Calculated properties

Formula  System  Functional  Intensity-weighted band centre (harmonic) [cm-1]
Si(110) covered with hydrogen except at the reacting site  band of the bend of SiH bonded to Ge and two Si (2 modes per cell) at the reacting site before the step SiH2Cl* → SiH* + HCl(g) (at two bonded surface atoms (Ge-SiH2Cl and Ge-H)), cell area 1.3 nm²  rev-vdW-DF2  604